Within r2SCAN+rVV10, tetrakis(dimethylamido)hafnium adsorbed on a full inhibitor layer of thiophene (bound by thiophene → C4H4S*; 2.7 per nm²), less one molecule per cell, on bare W(110) surface (A = 1.48 nm² per cell) is found to have a shortest distance from the molecule's H to the surface's W of 2.25 Å, a vertical distance of the precursor's Hf above the undisturbed layer's highest heavy atom of 3.3 Å and a Bader charge of the adsorbate of 0.03 e.